First-principles data

We ran r²SCAN, for the best-conducting or the mean polarisation on orthorhombic CaGeNi (#62) and found that its energy of the lowest plasmon for the best-conducting or the mean polarisation is 14.80 eV. When Li3Ti2O5 (C2/m) (wavelength: 633, thickness: 200) is calculated with PBEsol, for the best-conducting or the mean polarisation, the energy of the lowest plasmon for the best-conducting or the mean polarisation is 1.89 eV. When orthorhombic B$_3$Ti$_2$ (#63) (wavelength: 450, thickness: 10) is calculated with PBEsol, for the best-conducting or the mean polarisation, the energy of the lowest plasmon for the best-conducting or the mean polarisation is 9.39 eV. We ran r²SCAN, for the best-conducting or the mean polarisation on trigonal NiPdSb$_2$ (#164) and found that its energy of the lowest plasmon for the best-conducting or the mean polarisation is 16.61 eV. When tetragonal B$_2$C$_2$Lu (#127) is calculated with r²SCAN, for the best-conducting or the mean polarisation, the energy of the lowest plasmon for the best-conducting or the mean polarisation is 20.57 eV. When NiSb2 (Pa-3) is calculated with r²SCAN, for the best-conducting or the mean polarisation, the energy of the lowest plasmon for the best-conducting or the mean polarisation is 17.06 eV. We ran PBEsol, for the best-conducting or the mean polarisation on Sr2AlSiC6 (P-6m2) (wavelength: 532, thickness: 10) and found that its energy of the lowest plasmon for the best-conducting or the mean polarisation is 7.91 eV. We ran r²SCAN+rVV10, for the best-conducting or the mean polarisation on tetragonal Te$_4$Zr$_5$ (#87) (remark: above a zero of ε1 at 1.29 eV that is too damped to count) and found that its energy of the lowest plasmon for the best-conducting or the mean polarisation is 18.34 eV. When cubic BaP$_4$Th$_3$ (#221) (wavelength: 633, thickness: 10) is calculated with PBEsol, for the best-conducting or the mean polarisation, the energy of the lowest plasmon for the best-conducting or the mean polarisation is 11.67 eV. We ran r²SCAN, for the best-conducting or the mean polarisation on hexagonal Li$_2$PdPt (#187) and found that its energy of the lowest plasmon for the best-conducting or the mean polarisation is 9.76 eV. We ran PBEsol, for the best-conducting or the mean polarisation on monoclinic B$_2$CaPt$_2$ (#12) (wavelength: 633, thickness: 10) and found that its energy of the lowest plasmon for the best-conducting or the mean polarisation is 1.69 eV. When hexagonal Ca$_2$GaGe$_3$ (#194) is calculated with r²SCAN, for the best-conducting or the mean polarisation (remark: above a zero of ε1 at 1.04 eV that is too damped to count), the energy of the lowest plasmon for the best-conducting or the mean polarisation is 14.15 eV. We ran PBEsol, for the best-conducting or the mean polarisation on CsCl-type CaHg (Pm-3m) (wavelength: 633, thickness: 10) (remark: above a zero of ε1 at 3.83 eV that is too damped to count) and found that its energy of the lowest plasmon for the best-conducting or the mean polarisation is 6.54 eV. When trigonal C$_2$Zn (#164) (wavelength: 633, thickness: 10) is calculated with r²SCAN, for the best-conducting or the mean polarisation, the energy of the lowest plasmon for the best-conducting or the mean polarisation is 8.24 eV. We ran r²SCAN, for the best-conducting or the mean polarisation on rhombohedral Ni$_3$S$_2$ (#155) (remark: above a zero of ε1 at 0.38 eV that is too damped to count) and found that its energy of the lowest plasmon for the best-conducting or the mean polarisation is 22.29 eV. We ran r²SCAN, for the best-conducting or the mean polarisation on monoclinic Li$_7$Sn$_3$ (#11) (remark: above a zero of ε1 at 0.84 eV that is too damped to count) and found that its energy of the lowest plasmon for the best-conducting or the mean polarisation is 12.69 eV. When trigonal Li$_2$Pt$_2$Sn (#156) is calculated with r²SCAN, for the best-conducting or the mean polarisation (remark: above a zero of ε1 at 0.93 eV that is too damped to count), the energy of the lowest plasmon for the best-conducting or the mean polarisation is 12.06 eV. We ran r²SCAN, for the best-conducting or the mean polarisation on orthorhombic Ga$_3$Pd$_5$ (#65) and found that its energy of the lowest plasmon for the best-conducting or the mean polarisation is 14.42 eV. We ran r²SCAN+rVV10, for the best-conducting or the mean polarisation on SrPtZn (Pnma) (remark: above a zero of ε1 at 1.76 eV that is too damped to count) and found that its energy of the lowest plasmon for the best-conducting or the mean polarisation is 6.90 eV. When tetragonal LiMgSn$_4$ (#140) is calculated with r²SCAN, for the best-conducting or the mean polarisation, the energy of the lowest plasmon for the best-conducting or the mean polarisation is 14.12 eV. When hexagonal C$_4$In$_2$K (#191) is calculated with r²SCAN+rVV10, for the best-conducting or the mean polarisation (remark: above a zero of ε1 at 0.98 eV that is too damped to count), the energy of the lowest plasmon for the best-conducting or the mean polarisation is 7.80 eV. We ran r²SCAN, for the best-conducting or the mean polarisation on orthorhombic GeNi$_2$ and found that its energy of the lowest plasmon for the best-conducting or the mean polarisation is 20.31 eV. We ran PBEsol, for the best-conducting or the mean polarisation on AuGa8 (I4/mmm) (wavelength: 633, thickness: 10) and found that its energy of the lowest plasmon for the best-conducting or the mean polarisation is 13.52 eV. When hexagonal As$_2$HfSc$_2$Te (#194) is calculated with r²SCAN, for the best-conducting or the mean polarisation, the energy of the lowest plasmon for the best-conducting or the mean polarisation is 18.21 eV.